(001) tetragonal RuO2 surface (P42/mnm, tetragonal), 4.6 Å thick film
functional: PBE
surface energy: 1.97 J/m2

(001) B33 ZrNi surface (Cmcm, orthorhombic), 8.1 Å thick film
functional: PBE
surface energy: 1.86 J/m2

(100) rutile SnO2 surface, 11.9 Å thick film
functional: PBEsol
surface energy: 1.29 J/m2

(11-20) rhombohedral SnGeSeTe surface (R3m, rhombohedral), 4.2 Å thick film
functional: r2SCAN
surface energy: 0.19 J/m2

(0001) rhombohedral WMo3 surface (R-3m, rhombohedral), 5.5 Å thick film
functional: PBE
surface energy: 3.18 J/m2

(10-10) AlN surface, 5.4 Å thick film
functional: PBE
remark: doubtful: it includes the strain energy of another functional's geometry
surface energy: 2.05 J/m2

(110) GaP surface, 9.7 Å thick film
functional: WC
remark: doubtful: it includes the strain energy of another functional's geometry
surface energy: 0.91 J/m2
experiment: surface energy = 0.94 J/m² ((110) face, fracture energy, fracture experiments)

(0001) alpha-quartz SiO2 surface, 10.9 Å thick film
functional: r2SCAN
surface energy: 2.57 J/m2
experiment: SiO2 (quartz, P3121): mean surface energy = 0.78 J/m² (powder)

Ag2PdO2 (Immm), (010) surface, 6.8 Å film
functional: MACE-MPA-0 (machine-learned potential)
surface energy: 0.68 J/m2

(110) cubic CoGe surface (Pm-3m, cubic), 8.2 Å thick film
functional: MACE-MPA-0 (machine-learned potential)
surface energy: 0.55 J/m2

(100) orthorhombic PtNiSi2 surface (Pmn21, orthorhombic), 3.5 Å thick film
functional: PBE
surface energy: 1.54 J/m2

(001) monoclinic Na2Be2O3 surface (P21/c, monoclinic), 4.9 Å thick film
functional: r²SCAN+D3(BJ)
surface energy: 1.14 J/m2